Simulation summary

Within r2SCAN+rVV10, a surface Al atom (bonded to 3 O, and to C of the adsorbate; level with the adsorbate-free surface's top heavy atom) beside reacted SiMe3(NMe2) (split into C4H12NSi (on Al and O) and CH3 (on Al)) on bare a-Al<sub>2</sub>O<sub>3</sub> (at a coverage of 0.90/nm²) (remark: one small patch, and a learned potential made the glass; other products may be lower) is found to have a smallest bonded Al–O distance of 1.72 Å, an Al-O bond length (max) of 1.82 Å and a d(Al–C_ads) of 1.97 Å.